Crystal	Space group	Case	Method	Remark	Isotropic ⁹¹Zr hyperfine coupling a [MHz]
monoclinic ZrO2	P21/c	F on O's site next to Y on Zr's site, charge +1, spin 1/2, on the O site with 3 Zr at a mean 2.09 Å, about C1 symmetry, nucleus: Zr with 7 O at 2.05 to 2.28 Å, 2.18 Å from the atom with the most spin	HSE06	the isotropic part is numerically unsure by about 3 MHz; the isotropic part lacks core polarization	10.4
ordered Hf0.5Zr0.5O2	#7	yttrium–hydrogen complex (Y_Hf–H_i), polar orthorhombic phase, Hf and Zr in alternate (001) planes, charge -1, spin 1/2, about C1 symmetry, nucleus: Zr with 7 O at 2.10 to 2.30 Å and 1 H at 2.57 Å, with the most spin	PBEsol on HSE06 geometries	hardly checked against measurements for such a metal; this charge is never the stable one; much of the isotropic part may be the PAW potential's error; the isotropic part is numerically unsure by about 3 MHz; the orbital term is left out, and may be large; the isotropic part lacks core polarization	17.2